We ran r2SCAN on SrLaMg4Pt2 (Amm2) and found that its bulk modulus B_0 is 54 GPa.
We ran r2SCAN on the Mössbauer hyperfine parameters of 99Ru in tetragonal YTa2Ru2 (I4/mmm) and found that its Ru Mössbauer shift δ (w.r.t. Ru metal) is 0.42 mm/s, its Mössbauer quadrupole coupling of ruthenium is -0.59 mm/s, its principal EFG component V_zz at the Ru site is -7.63 ×10²¹ V/m² and its η_Q(Ru) is 0.00.
When Na3NdY2S6 (C2/m) is calculated with r2SCAN (remark: 4f levels left out), the computed minimum vertical gap between the valence and conduction bands is 2.95 eV.
We ran r²SCAN+rVV10 on tetragonal CaGeTe2 (P4/mmm) and found that its electron DOS effective mass is 0.35 mₑ, its effective DOS N_c (T = 300 K) is 5.2e+18 cm⁻³, its energy of the next conduction band above the lowest one is 0.01 eV, its hole effective mass is 0.12 mₑ, its valence-band density-of-states effective mass is 0.23 mₑ and its effective valence band density of states (300 K) is 2.7e+18 cm⁻³.
We ran r2SCAN on orthorhombic WCrCoIr (Pmmm) and found that its occupation n_5d per W atom is 5.0, its centroid of the occupied W 5d PDOS (E_F = 0) is -3.17 eV, its occupation n_3d per Cr atom is 5.1, its centroid of the occupied Cr 3d PDOS (E_F = 0) is -2.05 eV, its occupation n_3d per Co atom is 7.8 and its centroid of the occupied Co 3d PDOS (E_F = 0) is -1.99 eV.
We ran r2SCAN on K3Sr2OsO6 (C2/m) and found that its electron band mass is 7.60 mₑ.
When monoclinic Al2GeO4(OH)2 (C2/c) is calculated with HSE06, the computed minimum vertical gap between the valence and conduction bands is 6.37 eV and the computed band gap including spin-orbit coupling is 6.31 eV.
When monoclinic K5BiO5 (C2) is calculated with r2SCAN, the computed minimum vertical gap between the valence and conduction bands is 1.69 eV and the computed band gap including spin-orbit coupling is 1.47 eV.